Computed values

- O-vacancy center plus extra H in the near-interface region of the HfO₂/Si(001) structure, 6.5 Å into the amorphous HfO2 from interface 1, the upper (001) face of Si against HfO2: DFT-HSE06 (remark: one site in one model; a lower structure may be missing; the passivant doesn't stay bonded at the defect; its depth differs with its charge; not checked against measurements) detachment energy of hydrogen as a free atom, with the charge state staying at +2 1.87 eV
- N substituting for O near the a-Al₂O₃/a-In₃GaZn₂O₈ interface, 0.1 Å into the amorphous In3GaZn2O8 from interface 1, at a site bonded to 1 Al + 1 Ga + 1 In: TASK (remark: one site in one model; a metastable level in HSE06; the glass itself may hold the carrier; the same calculation in HSE06 missed its lab check) (0/-1) charge transition level above the VBM of amorphous In₃GaZn₂O₈ 0.70 eV
- Al(CH₃)₃* → Al(CH₃)₂* + CH₃* on Rh(111) precovered with 6.0 Cl atoms/nm², 1.01 nm² cell: RPBE//rev-vdW-DF2 (remark: the layer rearranges into a higher form than its reference, and a lower one may exist; any barrier to entering the layer is left out) apparent activation energy relative to the gas-phase reactant 0.25 eV
- clean W(110) surface, C atom (bonded to H, 2 C and Mo; C-C 1.45 to 1.48 Å, C-Mo 2.27 Å) of intact adsorbed Mo(C6H6)2, coverage 0.88 per nm²: PBEsol ΔSCF on r2SCAN+rVV10 geometries (remark: not checked against measurements; partly dissociated, with a bond stretched by over 18%) core-level C 1s binding-energy shift (relative to C bonded to H, 2 C and Mo in gaseous Mo(C6H6)2, after adding the adsorbate-free surface's work function) -1.30 eV